First-principles data

Task: estimate the r2SCAN meta-GGA result for hexagonal Pt1 Zn1 Zr1 [P-62m, hexagonal] (on the lattice of ZrPtAl) (remark: doubtful: it relaxed to a cell whose proportions differ from the given one's by over 8%; without LO-TO splitting).
Answer: highest zone-center phonon frequency 199 cm⁻¹